DFT results

## K$_{4}$As$_{2}$O$_{5}$ (Cm)
r²SCAN results
average partial charge on potassium by Bader partitioning: 0.85 e
average partial charge on arsenic by Bader partitioning: 1.61 e
average partial charge on oxygen by Bader partitioning: -1.32 e

## Ga$_{2}$La$_{4}$N (I4/mmm)
r²SCAN results
spectral extent of optical hyperbolicity: 0.01 eV
mean ε2 over 800–2500 nm (interband only, no Drude term): 29